First-principles data

Q: What does DFT-LDA give for C4H2N2Se4 [P2_1/c, monoclinic] (4.5 GPa)?
A: The DOS within ~0.4 eV of EF is 0.252 states/eV per atom.

Q: What does DD-r2SCANH give for Na2H4GaO4Cl [P4/nmm, tetragonal]?
A: The computed Eg is 8.5 eV.

Q: What does PET-OMat-S (machine-learned potential) give for Al4Fe2Mn [R-3m, rhombohedral] (remark: not the ground state)?
A: The elastic constant C44 is 23.40 GPa, the Poisson's ratio (Voigt–Reuss–Hill average) is 0.337, the aggregate compressional wave velocity VP is 6.199 km/s, the transverse sound velocity vt of the polycrystalline aggregate is 3.075 km/s and the elastic Debye temperature θD is 431.0 K.

Task: estimate the rev-vdW-DF2 result for 1T-zirconium(IV) telluride [P-3m1, trigonal] (+2% strain along [11-20], no Poisson relaxation).
Answer: DOS within ~0.2 eV of EF 0.320 states/eV per atom, avg. Fermi velocity vF 4.444 10⁵ m/s, energy difference ΔE with respect to the unstrained lattice 2.482 meV atom⁻¹ and σ (uniaxial, tension positive) 1.418 GPa

Task: estimate the HSE06 hybrid DFT result for ordered Zr0.75Ti0.25O2 [P-43m, cubic] (7.5 GPa).
Answer: lattice parameter a 5.012 Å, theoretical density 5.928 g/cc, average distance from each atom to its closest neighbor 1.980 Å, shortest O nearest-neighbour distance 1.843 Å, d_max from O to its first coordination shell 2.078 Å and relative volume variation -2.991 %

Task: estimate the GGA-PBEsol result for MoSiC2 [P-4m2, tetragonal] (5 GPa).
Answer: average volume per atom 11 Å^3/atom

Task: estimate the r2SCAN meta-GGA result for ordered HgSn0.5Si0.5P2 [Aem2, orthorhombic] (remark: doubtful: the gap is so narrow that the bands may be inverted).
Answer: directionally averaged hole effective mass (harmonic mean) 0.111 m_e

Q: What does HSE06 hybrid DFT give for GeCPb6 [Cmm2] (remark: doubtful: it includes the strain energy of another functional's geometry)?
A: The formation energy from the elements is 0.5 eV/atom.